Computed values

crystal & symmetry & case & functional & remark & result \\
\hline
tetragonal TaWGeSi$_3$ & P4mm & point defect Va$_{Si}^{0}$ (next to 1 Ge, 4 Si, 1 Ta and 4 W), 24-atom supercell & TM & - & density of states within about 0.4 eV of the Fermi level 0.355 states/eV per atom \\
monoclinic Ca$_2$Co$_3$O$_8$ & C2/m & - & r2SCAN+rVV10 & - & density of states within about 0.4 eV of the Fermi level 0.271 states/eV per atom; spin polarisation near the Fermi level -96.51 %; largest spin moment on one atom 0.718 μB \\
tetragonal TiV$_2$N & P4/nmm & point defect Va$_{N}^{0}$, 32-atom supercell & MS-B86bl & - & density of states within about 0.4 eV of the Fermi level 0.885 states/eV per atom \\
Ti5CuSb2 & I4/mcm & Hf substituting for Ti (6-fold site), 5% Hf & DFT (r2SCAN) & - & density of states within about 0.4 eV of the Fermi level 1.058 states/eV per atom \\
Fe3Sn4 & C2/m & neutral Sn interstitial, 28-atom cell & DFT (r2SCAN) & - & density of states within about 0.4 eV of the Fermi level 0.484 states/eV per atom; spin polarisation near the Fermi level -2.86 %; net spin moment of the cell 1.355 μB; largest spin moment on one atom 2.492 μB \\
L12 FePd$_3$ & Pm$\bar{3}$m & point defect Na$_{Pd}$, 1/24 substitution & HSE12s & - & density of states within about 0.4 eV of the Fermi level 0.341 states/eV per atom; spin polarisation near the Fermi level -25.40 %; net spin moment of the cell 36.36 μB; largest spin moment on one atom 4.039 μB \\
Pd12AgSn3 & P4/mmm & - & MS0 & - & density of states within about 0.4 eV of the Fermi level 0.703 states/eV per atom \\
rhombohedral Mg$_4$Pt$_3$ & R$\bar{3}$m & - & hybrid DFT (HSE06) & - & density of states within about 0.4 eV of the Fermi level 0.279 states/eV per atom \\
orthorhombic dicalcium cuprate & Immm & point defect Li$_{Cu}$, 1/5 substitution & r2SCAN+SOC & - & density of states within about 0.4 eV of the Fermi level 0.115 states/eV per atom \\
monoclinic TiSn$_2$PtS$_8$ & P2/m & point defect Va$_{S}^{0}$ (next to 2 Sn and 1 Ti), 24-atom supercell & HSE06+D3(BJ) & doubtful: the run may have ended in a false, metastable or unconverged electronic or spin state & density of states within about 0.4 eV of the Fermi level 0.104 states/eV per atom \\
hexagonal Y$_5$Sb$_3$ & P6$_3$/mcm & point defect Pb$_{Sb}$, 1/12 substitution & DFT (r2SCAN) & - & density of states within about 0.4 eV of the Fermi level 0.719 states/eV per atom \\
hexagonal Sc$_3$RuRh$_2$Ga$_3$ & P$\bar{6}$2m & point defect Va$_{Ga}^{0}$, 27-atom supercell & DFT (PBEsol) & - & density of states within about 0.4 eV of the Fermi level 0.663 states/eV per atom \\
tetragonal BaTa$_5$O$_8$ & P4/m & point defect Va$_{O}^{0}$ (site 2 of 2), 28-atom supercell & mTASK & - & density of states within about 0.4 eV of the Fermi level 0.142 states/eV per atom \\
tetragonal Ge$_3$Si$_2$C & I$\bar{4}$m2 & - & SCAN & - & density of states within about 0.4 eV of the Fermi level 0.052 states/eV per atom \\
cubic Hf$_3$Zn$_3$N & Fd$\bar{3}$m & point defect Zr$_{Hf}$, 1/12 substitution & WC & - & density of states within about 0.4 eV of the Fermi level 0.594 states/eV per atom \\
A-site-ordered perovskite CaCu$_3$Mn$_4$O$_{12}$ & - & - & DFT (PBEsol) & - & density of states within about 0.4 eV of the Fermi level 0.190 states/eV per atom; spin polarisation near the Fermi level -3.14 %; largest spin moment on one atom 2.279 μB \\
SrAg6Sn2 & P4/mmm & Cu substituting for Ag (14-fold site), 1 in 24 & hybrid DFT (HSE06) & - & density of states within about 0.4 eV of the Fermi level 0.250 states/eV per atom \\
NiAgCu6 & Pm & neutral Cu vacancy (next to 4 Ag, 6 Cu and 2 Ni), 32-atom cell & r2SCAN+rVV10 & - & density of states within about 0.4 eV of the Fermi level 0.447 states/eV per atom \\
1T''-niobium ditelluride & - & point defect Mg$_{Nb}$ (site 2 of 2), 1/9 substitution & optB88-vdW & - & density of states within about 0.4 eV of the Fermi level 0.575 states/eV per atom \\
orthorhombic TaFeAs & Pnma & point defect Sc$_{Ta}$, 1/8 substitution & DFT (LDA) & - & density of states within about 0.4 eV of the Fermi level 0.631 states/eV per atom \\
Sc3MnAl3Si2 & P31m & neutral Si-on-Al antisite, 27-atom cell & DFT (LDA) & not the ground state & density of states within about 0.4 eV of the Fermi level 0.577 states/eV per atom; spin polarisation near the Fermi level -38.86 %; net spin moment of the cell 2.774 μB; largest spin moment on one atom 1.333 μB \\
monoclinic Ti$_4$TlIn$_3$Sn$_4$ & Cm & - & DFT (r2SCAN) & - & density of states within about 0.4 eV of the Fermi level 0.536 states/eV per atom \\
tetragonal Zn$_3$Al & I4/mmm & point defect Ge$_{Al}$, 1/8 substitution & DFT (LDA) & - & density of states within about 0.4 eV of the Fermi level 0.317 states/eV per atom \\
hexagonal Sc$_2$Co$_3$In & P6$_3$/mmc & - & DFT (PBEsol) & - & density of states within about 0.4 eV of the Fermi level 1.073 states/eV per atom; spin polarisation near the Fermi level -37.43 %; shear modulus (Hill average) 35.75 GPa; Young's modulus (Hill average) 97.96 GPa; elastic constant C11 209.4 GPa; elastic constant C12 95.05 GPa \\